Within LAK, V_O in a TaN(001)/a-Al2O3/TaN(001) stack (1.9 Å from the electrode's outer plane at interface 1, at a site bonded to 2 Al + 1 Ta, 8.0×10¹³ per cm²) (remark: one site in one model; includes a wider rearrangement of the stack; another form of the defect shifts it differently; only its sign was checked against measurements) is found to have a shift of the electron barrier (positive if the effective work function rises) of 0.36 eV.
Within DFT-r2SCAN, the (H_i–C_O) defect complex in hafnium dioxide in Pca21 (charge -3, at a 4-fold site of O, C1 symmetry, local vibrational mode: the 2nd highest of 4) is found to have a share of the mode's kinetic energy (on the defect's H) of 0.96.
An O atom (bonded to C, and to Si of the surface; accepting an H bond from O) of intact adsorbed hexafluoroacetylacetone (enol) on (111)-oriented CoSi2 with a bare surface ending in the atomic planes Si, Co, Si (coverage 0.91 per nm²) was studied in PBEsol ΔSCF on r2SCAN+rVV10 geometries (remark: not checked against measurements), where its core-level O 1s binding-energy shift (relative to O bonded to C in gaseous Hhfac, after adding the adsorbate-free surface's work function) equals -2.16 eV.
Within HSE06 on r2SCAN geometries, an O atom (neighbours Ga at 1.85 Å (which has 4 O), Zn at 1.96 Å (4 O), In at 2.07 Å (4 O); 3.66 Å from the defect) at an O vacancy holding one H (charge 0; as H on metal; the missing O was bonded to 3 In; nearest metals In at 2.0 Å, In at 2.3 Å, In at 2.5 Å, In at 3.0 Å and In at 3.5 Å) in amorphous In-Ga-Zn oxide (In:Ga:Zn = 3:2:1) (remark: a learned potential made the glass; it may ionize in a larger cell; this form is never the stable one in HSE06) is found to have a net s spin on the atom (in its PAW sphere) of 0.008 electrons and a net p spin on the atom (in its PAW sphere) of 0.061 electrons.